Computed values

According to r2SCAN molecular dynamics, one impact of a neutral 5 eV H atom on (2×1)-reconstructed silicon (100) surface with one chlorine atom bonded to each dimer atom (incident along the normal, on a line that passes 1.91 Å from Si 1.2 Å below the top and 0.14 Å from Si 2.5 Å below the top, slab at 0 K, depths below the host's highest atom, negative above it) (remark: one trajectory, not a mean) has a depth of the projectile at t = 40.2 fs of -4.78 Å.

According to r2SCAN molecular dynamics, one impact of a neutral 25 eV He atom on clean W(100) surface (0° off-normal, 0 K slab, initial line of flight 1.46 and 1.59 Å from two W atoms of the top layer, depth z positive into the slab from the outermost host atom) (remark: one trajectory, not a mean) has a depth of the projectile at t = 0.4 fs of -3.17 Å, a depth of the projectile at t = 2.3 fs of -2.52 Å, a depth of the projectile at t = 4.1 fs of -1.87 Å, a depth of the projectile at t = 6.1 fs of -1.22 Å, a depth of the projectile at t = 8 fs of -0.58 Å and a depth of the projectile at t = 10.2 fs of 0.07 Å.

According to r2SCAN molecular dynamics, one impact of a neutral 6.8 eV Xe atom on bare Pt(111) (incident at 30° from the normal, on a line that passes 1.38 Å from Pt at the top and 1.86 Å from Pt at the top, slab at 0 K, depths below the host's highest atom, negative above it) (remark: one trajectory, not a mean) has a depth of the projectile at t = 1.3 fs of -4.28 Å, a depth of the projectile at t = 24 fs of -3.65 Å, a depth of the projectile at t = 44.4 fs of -3.08 Å, a depth of the projectile at t = 65 fs of -2.52 Å, a depth of the projectile at t = 87.6 fs of -2.00 Å and a depth of the projectile at t = 93.2 fs of -1.92 Å.

At the r2SCAN molecular dynamics level, one impact of a neutral 25 eV Ar atom on rearranged form of amorphous SiO2 with F (incident along the normal, on a line that passes 0.81 Å from F at the top and 1.47 Å from Si 1.3 Å below the top, slab at 0 K, depths below the host's highest atom, negative above it) (remark: one trajectory, not a mean; a learned potential made the glass) shows a depth of the projectile at t = 37.2 fs of -0.12 Å, a depth of the projectile at t = 47.2 fs of 0.39 Å, a depth of the projectile at t = 98.4 fs of 2.85 Å, a depth of the projectile at t = 235.2 fs of 3.19 Å, a depth of the projectile at t = 352 fs of 1.00 Å and a depth of the projectile at t = 522.2 fs of -1.98 Å.

At the r2SCAN molecular dynamics level, one impact of a neutral 50 eV Ar atom on clean Cu(111) surface (0° off-normal, 0 K slab, initial line of flight 0.71 and 1.90 Å from two Cu atoms of the top layer, depth z positive into the slab from the outermost host atom) (remark: one trajectory, not a mean) shows a depth of the projectile at t = 0.6 fs of -3.96 Å, a depth of the projectile at t = 4.6 fs of -3.33 Å, a depth of the projectile at t = 8.7 fs of -2.70 Å, a depth of the projectile at t = 12.8 fs of -2.07 Å, a depth of the projectile at t = 17.7 fs of -1.34 Å and a depth of the projectile at t = 20.7 fs of -0.97 Å.

At the r2SCAN molecular dynamics level, one impact of a neutral 30 eV Ar atom on graphite(0001) surface (0° off-normal, 0 K slab, initial line of flight 0.08 and 1.36 Å from two C atoms of the top layer, depth z positive into the slab from the outermost host atom) (remark: one trajectory, not a mean) shows a depth of the projectile at t = 69 fs of -0.94 Å, a depth of the projectile at t = 82.2 fs of -1.61 Å and a depth of the projectile at t = 93.3 fs of -2.26 Å.

At the r2SCAN molecular dynamics level, one impact of a neutral 15 eV Ar atom on fluorinated (-111) facet of m-HfO₂ carrying 18.3 F per nm² (incident along the normal, aimed at a point 0.1 Å from the highest Hf atom, on a line that passes 0.54 Å from F 1.8 Å above the top and 0.10 Å from Hf at the top, slab at 0 K, depths below the host's highest atom, negative above it) (remark: one trajectory, not a mean) shows a depth of the projectile at t = 1.3 fs of -4.97 Å, a depth of the projectile at t = 8.9 fs of -4.32 Å, a depth of the projectile at t = 16.7 fs of -3.67 Å, a depth of the projectile at t = 23.8 fs of -3.17 Å, a depth of the projectile at t = 28 fs of -2.95 Å and a depth of the projectile at t = 44.1 fs of -2.45 Å.

According to r2SCAN molecular dynamics, one impact of a neutral 35 eV Ar atom on clean Mo(110) surface (0° off-normal, 0 K slab, initial line of flight 0.87 Å from Mo in the top layer and 0.84 Å from Mo at z = 2.1 Å, depth z positive into the slab from the outermost host atom) (remark: one trajectory, not a mean) has a depth of the projectile at t = 1 fs of -4.12 Å, a depth of the projectile at t = 6 fs of -3.47 Å, a depth of the projectile at t = 11 fs of -2.82 Å, a depth of the projectile at t = 16 fs of -2.17 Å, a depth of the projectile at t = 21.3 fs of -1.53 Å and a depth of the projectile at t = 26.4 fs of -1.06 Å.